Computed values

W(110) (clean surface), surface W atom (bonded to 10 W, and to Cl of the adsorbate; level with the adsorbate-free surface's top heavy atom; one of 3 alike) beside the adsorbed product of the step SiH2Cl2 → SiH2Cl* + Cl*, surface concentration Γ = 0.88 nm⁻² by PBEsol ΔSCF on r²SCAN+rVV10 geometries (remark: its lab check passed, but had no case like this; the product may have lower forms) -> W 4f7/2 binding energy (referenced to the Fermi level, calibrated to one measured line) 31.27 eV, binding energy offset of the tungsten 4f7/2 photoemission peak from the substrate's own peak -0.12 eV